amorphous Al2O3-P2O5-SiO2 (30.5 mol% SiO2 and 19.5 mol% P2O5, balance Al2O3) by r2SCAN with HSE06's shift (remark: a learned potential made the glass) -> calculated Tauc gap 6.564 eV, refractive index at 633 nm 1.563
amorphous Ge31S23Se46 by r2SCAN with HSE06's shift (remark: a learned potential made the glass; this method failed a lab check: Tauc gap, between like materials) -> calculated Tauc gap 1.676 eV
amorphous SiO2-B2O3 (30.7 mol% B2O3, balance SiO2) by r2SCAN with HSE06's shift (remark: a learned potential made the glass) -> calculated Tauc gap 8.394 eV, refractive index at 633 nm 1.455
amorphous As36Ga19Se45 by r2SCAN with HSE06's shift (remark: a learned potential made the glass; this method failed a lab check: Tauc gap, between like materials) -> calculated Tauc gap 1.312 eV
amorphous Ti0.5Zr0.5O2 by r2SCAN with HSE06's shift (remark: a learned potential made the glass) -> calculated Tauc gap 4.260 eV, refractive index at 633 nm 2.304
amorphous Nb2O5-SiO2 (37.9 mol% Nb2O5, balance SiO2) by r2SCAN with HSE06's shift (remark: a learned potential made the glass) -> calculated Tauc gap 4.461 eV, refractive index at 633 nm 1.819
amorphous Ge13Se52Te35 by r2SCAN with HSE06's shift (remark: a learned potential made the glass; this method failed a lab check: Tauc gap, between like materials) -> calculated Tauc gap 0.963 eV
amorphous Si71Sr29 oxynitride with 59% N by r2SCAN with HSE06's shift (remark: a learned potential made the glass) -> calculated Tauc gap 4.463 eV, refractive index at 633 nm 1.856
amorphous Hf90La10 oxide by r2SCAN with HSE06's shift (remark: a learned potential made the glass) -> calculated Tauc gap 5.558 eV, refractive index at 633 nm 2.078
amorphous Si0.85B0.15OxNy (N/(N+O) = 0.06) by r2SCAN with HSE06's shift (remark: a learned potential made the glass) -> calculated Tauc gap 7.227 eV, refractive index at 633 nm 1.489
amorphous In2O3-Ga2O3-WO3-ZnO (19.5 mol% WO3, 17.9 mol% ZnO and 15.4 mol% Ga2O3, balance In2O3) by r2SCAN with HSE06's shift (remark: a learned potential made the glass) -> calculated Tauc gap 3.075 eV, refractive index at 633 nm 2.052
amorphous As27S30Se43 by r2SCAN with HSE06's shift (remark: a learned potential made the glass; this method failed a lab check: Tauc gap, between like materials) -> calculated Tauc gap 1.703 eV
amorphous Nb53Ta39Ge8 oxide by r2SCAN with HSE06's shift (remark: a learned potential made the glass) -> calculated Tauc gap 4.304 eV, refractive index at 633 nm 2.112
amorphous Ge14Sb29Te57 by r2SCAN with HSE06's shift (remark: a learned potential made the glass; this method failed a lab check: Tauc gap, between like materials) -> calculated Tauc gap 0.694 eV
amorphous Nb2O5-SiO2-TiO2 (28.2 mol% Nb2O5 and 28.2 mol% TiO2, balance SiO2) by r2SCAN with HSE06's shift (remark: a learned potential made the glass) -> calculated Tauc gap 4.295 eV, refractive index at 633 nm 1.954
amorphous HfO2-Al2O3-SiO2 (19.8 mol% Al2O3 and 14.4 mol% SiO2, balance HfO2) by r2SCAN with HSE06's shift (remark: a learned potential made the glass) -> calculated Tauc gap 5.700 eV, refractive index at 633 nm 1.905
amorphous Zr0.43Hf0.37Mg0.2OxNy (N/(N+O) = 0.07) by r2SCAN with HSE06's shift (remark: a learned potential made the glass) -> calculated Tauc gap 4.478 eV, refractive index at 633 nm 2.126
amorphous Ge16In12Te72 by r2SCAN with HSE06's shift (remark: a learned potential made the glass; this method failed a lab check: Tauc gap, between like materials) -> calculated Tauc gap 0.638 eV
amorphous Al2O3-HfO2-SiO2 (28.8 mol% HfO2 and 19.7 mol% SiO2, balance Al2O3) by r2SCAN with HSE06's shift (remark: a learned potential made the glass) -> calculated Tauc gap 5.982 eV, refractive index at 633 nm 1.730
amorphous Hf0.75Si0.25OxNy (N/(N+O) = 0.45) by r2SCAN with HSE06's shift (remark: a learned potential made the glass) -> calculated Tauc gap 3.579 eV, refractive index at 633 nm 2.277
amorphous Ti51Bi39Si10 oxide by r2SCAN with HSE06's shift (remark: a learned potential made the glass) -> calculated Tauc gap 3.825 eV, refractive index at 633 nm 2.316
amorphous Al0.56Ca0.44OxNy (N/(N+O) = 0.14) by r2SCAN with HSE06's shift (remark: a learned potential made the glass) -> calculated Tauc gap 4.633 eV, refractive index at 633 nm 1.787
amorphous Zr0.83Hf0.17O2 by r2SCAN with HSE06's shift (remark: a learned potential made the glass) -> calculated Tauc gap 5.169 eV, refractive index at 633 nm 2.175
amorphous B0.54Al0.28Mg0.13Si0.05OxNy (N/(N+O) = 0.25) by r2SCAN with HSE06's shift (remark: a learned potential made the glass) -> calculated Tauc gap 5.184 eV, refractive index at 633 nm 1.670